Simulation summary

crystal	space group	case	method	remark	calculated energy band gap [eV]
Mo2Nb	#164	-	HISS+SOC	-	0.0
HfSiTa	#46	-	r2SCAN+SOC	-	0.0
AuC2Rb	#131	-	HSE06	-	3.1
Ag2HgPd4Zn	#123	periodic 1/1 multilayer	HSE06	doubtful: it relaxed to a cell whose proportions differ from the given one's by over 8%	0.0
NaRhSe2	R-3m	-	HSE06	-	1.7
Al5Co3GeRu3	#35	periodic 1/1 multilayer	AM05	-	0.0
V2Pd	P4/nmm	-	TASK	-	0.0
B6Co2HfTi	#38	periodic 1/1 multilayer	vdW-DF2	-	0.0
La2VWN4	P4/mmm	1 + 1 superlattice	HSE06	-	0.0
CoFeGeRu	#156	periodic 3/3 multilayer	PBEsol+DMFT	-	0.0
LaYAl2O6	P4/mmm	1 + 1 superlattice	DSH	-	5.5
Sc3ZnN	Pm-3m	-	r2SCAN-L	-	0.0